Computed values

We ran r2SCAN with HSE06 band edges on a Pd(i) center in corundum (Al2O3) (remark: a lower state may be missing; less sure for a partly filled d or f shell; an unsure finite-size correction; the host's gap may be too narrow) and found that its charge-state transition level (+2/+1) referenced to the VBM is 3.69 eV and its charge-state transition level (+2/+1) under the CBM is 4.42 eV.

When an O atom (bonded to 2 Ga and 1 Zn at 1.83 to 1.99 Å) (the higher in coupling of 2 such) in amorphous Ga-Zn-O with Ga:Zn = 5:1 (quenched, defect-free, sample ID 2) is calculated with LAK on r2SCAN geometries (remark: such values missed their lab check; a learned potential made the glass), the nuclear quadrupole coupling constant C_Q of ¹⁷O is 5.19 MHz.

We ran r²SCAN on orthorhombic Si2Ti (Fddd) (C54 structure, axes b < a < c, in compression along [010], other stresses relaxed) (remark: past the first instability in r2SCAN) and found that its compressive true stress σ_true at 14% compressive strain is 55.8 GPa, its compressive true stress σ_true at 14.6% compressive strain is 56.4 GPa, its compressive true stress σ_true at 15.3% compressive strain is 56.6 GPa, its compressive true stress σ_true at 15.6% compressive strain is 56.0 GPa and its compressive true stress σ_true at 16% compressive strain is 54.1 GPa.

When *Al(C2H5)3I → *Al(C2H5)3 + *I on Al3Ta(110) (Al-terminated) is calculated with RPBE//rev-vdW-DF2 (remark: this method puts whole depositions too far uphill), the surface reaction energy ΔE, each adsorbate in its own cell is -0.10 eV.

We ran ωB97M-V//r2SCAN+rVV10 on the reaction O-[C3H9Si]* + ZrCl4 → O-ZrCl3* + [C3H9Si]Cl at a full inhibitor layer of (dimethylamino)trimethylsilane (bound by SiMe3(NMe2) + H* → SiC3H9* + C2H7N; 2.8 per nm²) on amorphous SiO2 surface with an OH density of 4.1 nm⁻² (simulation cell cross-section 1.45 nm²) (remark: not checked against measurements; one patch of a glass that a learned potential made; the slab has a lower form) and found that its apparent barrier (transition state vs. separated reactants) is 0.91 eV, its reaction barrier from the adsorbed state is 1.56 eV, its reaction energy from the separated reactants to the adsorbed products is -0.56 eV and its overall energy change of reaction from isolated reactants to isolated products is -0.10 eV.

We ran ωB97M-V/SMD//B3LYP-D4 on the aqueous oxidation of the Si-Si bond of SiH-Si across the dimer of a nine-atom cage cut from Si(100) and capped with H (a cluster model of silicon) by HO2⁻ (extra explicit H2O: 3, etchant: 1 mol/L, reaction type: multistep oxidation) (remark: this method missed its lab check) and found that its ΔG_RC relative to isolated reactants (T = 25 °C) is 21.5 kJ/mol, its ΔG‡(TS1) vs. separated reactants (Si–O formation, 25 °C) is 30.2 kJ/mol, its Gibbs energy of the uncleaved intermediate referenced to infinitely separated reactants at 25 °C is 16.5 kJ/mol, its Gibbs free energy of TS2 (Si–O bond formation, Si–Si and O–O bond cleavage) relative to the separated reactants at 25 °C is 43.3 kJ/mol and its free energy of the product complex with respect to the isolated reactants at 25 °C is -480.0 kJ/mol.

We ran r2SCAN+rVV10 on magnesium-doped Hf0.5Zr0.5O2 in the polar Pca2_1 phase, Mg on 3.12% of cation sites with compensating V_O on 1.56% of O sites ((111) film with ε_xx = ε_yy = -2% in the film plane, one Zr16Hf15MgO63 SQS supercell, all polar units switched together via the tetragonal phase) (remark: not checked against measurements; the tetragonal structure is distorted) and found that its switching barrier E_b is 42.3 meV per formula unit, its energy of the polarization-reversed state with respect to the starting state, for a fixed dopant arrangement is 13.9 meV per formula unit, its spontaneous polarisation along c, taken as half the switched charge is 52.5 μC/cm² and its spontaneous polarization along the film normal is 31.4 μC/cm².

When an O atom (neighbours Zn at 1.88 Å (which has 4 O), Zn at 1.95 Å (5 O), In at 2.10 Å (5 O); 2.62 Å from the defect) at interstitial H (charge -1; as H on metal; nearest metals In at 1.8 Å, In at 2.5 Å, In at 2.9 Å, Zn at 3.3 Å and Zn at 3.5 Å) in amorphous In-Ga-Zn-O (In:Ga:Zn = 4:1:1) is calculated with HSE06 on r2SCAN geometries (remark: such values missed their lab check; a learned potential made the glass; usually not the lowest form at this charge; includes a lasting rearrangement of the glass), the nuclear quadrupole coupling constant C_Q of ¹⁷O is 4.77 MHz and the EFG asymmetry parameter η is 0.40.

We ran LAK on r2SCAN geometries on an O atom (bonded to 2 In, 1 Ga and 1 Zn; 3.81 Å from the defect) at interstitial H (charge -1; as H on metal; nearest metals In at 1.8 Å, Ga at 2.6 Å, Zn at 2.7 Å, Zn at 2.7 Å and In at 2.7 Å) in amorphous In-Ga-Zn oxide (In:Ga:Zn = 2:1:1) (remark: such values missed their lab check; a learned potential made the glass; usually not the lowest form at this charge; includes a lasting rearrangement of the glass) and found that its nuclear quadrupole coupling constant C_Q of ¹⁷O is 3.05 MHz.

We ran RPBE on rescaled r2SCAN geometries on a free-standing (110) slab, 4.01 nm thick, of cubic Mo (Im-3m) (18 atomic layers thick, [1-1-1] transport direction, T = 300 K) (remark: not checked against measurements) and found that its Sharvin conductance per unit width with E_F shifted by -0.2 eV is 59.7 G₀/nm, its Sharvin conductance per unit width with E_F shifted by -0.1 eV is 61.4 G₀/nm, its Sharvin conductance per unit width with E_F shifted by +0.1 eV is 67.9 G₀/nm and its Sharvin conductance per unit width with E_F shifted by +0.2 eV is 74.3 G₀/nm.

When the dissociation of adsorbed NHN into adsorbed N2 and H on Cu(111) is calculated with harmonic transition-state theory on rev-vdW-DF2 (remark: this method missed its lab check on barriers; the saddle is mainly another motion than the bond's breaking), the log10 k_fwd (s⁻¹) at 200 °C is 9.3, the log10 k_fwd (s⁻¹) at 300 °C is 10.1, the log10 k_fwd (s⁻¹) at 400 °C is 10.6 and the log10 of the reverse rate constant in s⁻¹ at 300 °C, per site at unit coverages is -6.2.

When adsorbed C2H6 on amorphous HfO2 at an OH coverage of 6.7 groups per nm² (molecular adsorption, coverage 0.84 nm⁻²) is calculated with r2SCAN+rVV10 (remark: one small patch, and a learned potential made the glass), the adsorbate net charge from Bader analysis is -0.02 e and the shift in the local vacuum level above the surface upon adsorption is 0.03 eV.